First-principles data

TASK predicts that interstitial carbon near the 4H-SiC(1-100)/SiO2 interface (0.1 Å into the amorphous SiO2 from interface 1, bonded to 1 C + 1 O + 1 Si at charge +2, bonded to 1 C + 3 Si at charge -2) (remark: one site in one model; one charge is only metastable; the same calculation in HSE06 missed its lab check) has a transition level above valence band of 4H-SiC (-1/-2) of 3.10 eV.
r2SCAN meta-GGA predicts that interstitial hydrogen near the 4H-SiC(0001)/Al2O3 interface (4.9 Å into the amorphous Al2O3 from interface 1, the Si face, (0001), of 4H-SiC against Al2O3, bonded to 1 O at charge +1, bonded to 2 Al at charge -1) (remark: one site in one model; one charge is only metastable; the same calculation in HSE06 missed its lab check) has a transition level above valence band of 4H-SiC (+1/0) of 2.98 eV.